DFT results

A surface W atom (bonded to 10 W, and to Si of the adsorbate; 0.1 Å above the adsorbate-free surface's top heavy atom; one of 3 alike) beside reacted SiCl2 (split into ClSi (on W) and Cl (on W)) on clean (110) surface of tungsten (at a coverage of 0.88/nm²) was studied in r2SCAN on r2SCAN+rVV10 geometries (remark: other products may be lower), where its Bader charge of W (ground state) equals 0.10 e, its Bader charge of W (with the core hole, counting its charge) equals -0.48 e and its range of the initial-state W 4f7/2 shifts over the like atoms (highest less lowest) equals 0.33 eV.